monoclinic Sc2Mn3ZnCd3 (space group Cm, #8) / r2SCAN+rVV10 / density of electronic states g(E) within roughly 0.4 eV on either side of the Fermi level: 0.632 states/eV per atom / mixing energy relative to Sc2Mn3Zn4 and Sc2Mn3Cd4 in the Fmmm structure: 166.1 meV atom⁻¹
rhombohedral Ba2Pd6SiP (space group R-3m, #166), neutral palladium vacancy, 30-atom supercell / DFT-PBEsol / density of electronic states g(E) within roughly 0.4 eV on either side of the Fermi level: 0.371 states/eV per atom
monoclinic Sr3Ga2As4 (space group C2/m, #12) / r2SCAN+SOC / density of electronic states g(E) within roughly 0.4 eV on either side of the Fermi level: 0.070 states/eV per atom
orthorhombic TiMoNi2Al4 (space group Pmm2, #25), neutral molybdenum vacancy, 32-atom supercell / DFT-r2SCAN / density of electronic states g(E) within roughly 0.4 eV on either side of the Fermi level: 0.572 states/eV per atom / near-EF spin polarization: 10.93 % / net μ_spin per cell: 2.875 μB / maximum spin magnetic moment on a single atom: 0.359 μB
Zr2TiAl (space group Fm-3m), Y substituting for Zr, 1 in 16 / DFT-PBEsol / density of electronic states g(E) within roughly 0.4 eV on either side of the Fermi level: 1.236 states/eV per atom / near-EF spin polarization: 6.78 % / net μ_spin per cell: 12.11 μB / maximum spin magnetic moment on a single atom: 1.126 μB
orthorhombic Ba4Ga3Ge (space group Pmm2, #25), neutral antisite germanium on the gallium sublattice (site 2 of 3), 32-atom supercell / DFT-r2SCAN / density of electronic states g(E) within roughly 0.4 eV on either side of the Fermi level: 0.755 states/eV per atom
triclinic Ge2SbS3 (space group P-1, #2), neutral antimony vacancy, 36-atom supercell / r2SCAN+SOC / density of electronic states g(E) within roughly 0.4 eV on either side of the Fermi level: 0.199 states/eV per atom
rhombohedral Sc4RuCu2Ga (space group R-3m, #166) / optB86b-vdW / density of electronic states g(E) within roughly 0.4 eV on either side of the Fermi level: 0.620 states/eV per atom
monoclinic Ag4Al5 (space group C2/m, #12) / OFR2 / density of electronic states g(E) within roughly 0.4 eV on either side of the Fermi level: 0.331 states/eV per atom
B2 RuAl (space group Pm-3m, #221), palladium replacing aluminum, substitution level 1/16 / WC / density of electronic states g(E) within roughly 0.4 eV on either side of the Fermi level: 0.805 states/eV per atom
cubic YRu4P12 (space group Im-3, #204) / DFT-HSE06 / density of electronic states g(E) within roughly 0.4 eV on either side of the Fermi level: 0.136 states/eV per atom
tetragonal NbW3 (space group P42/mmc, #131), manganese replacing niobium, substitution level 1/8 / DFT-PBEsol / density of electronic states g(E) within roughly 0.4 eV on either side of the Fermi level: 0.631 states/eV per atom
Mo2GaC MAX phase / r2SCAN+SOC / density of electronic states g(E) within roughly 0.4 eV on either side of the Fermi level: 0.556 states/eV per atom
HfRh4Zn2Si (space group P4/mmm) / DFT-HSE06 / density of electronic states g(E) within roughly 0.4 eV on either side of the Fermi level: 0.181 states/eV per atom
orthorhombic Ba2Au3Si (space group Pmm2, #25), neutral gold vacancy (next to 2 Si), 24-atom supercell / TM / density of electronic states g(E) within roughly 0.4 eV on either side of the Fermi level: 0.604 states/eV per atom
monoclinic PtNi5GeSi5 (space group Pm, #6), neutral antisite platinum on the nickel sublattice (next to 1 Ge and 5 Si), 24-atom supercell / DFT-r2SCAN / density of electronic states g(E) within roughly 0.4 eV on either side of the Fermi level: 0.252 states/eV per atom